Task: estimate the RPBE-D3//r2SCAN+rVV10 result for NH₂ on Si(111) terminated by one Cl atom per surface Si atom (molecularly adsorbed at 0.87 per nm²) (remark: not checked against measurements; distant slab atoms move, so it may depend on the cell's size; at best metastable, as a reacted form is lower in r2SCAN+rVV10).
Answer: E_slab+ads − E_slab − E_ads,free -0.93 eV

Q: What does CCSD(T)-corrected RPA+rSE//r2SCAN+rVV10 give for SiH₄ on partially silylated alpha-cristobalite SiO₂(101) with 2.4 OSiMe3 and 2.4 OH per nm² (molecularly adsorbed at 0.61 per nm²) (remark: not checked against measurements; one of several forms of this termination)?
A: The E_slab+ads − E_slab − E_ads,free is -0.26 eV.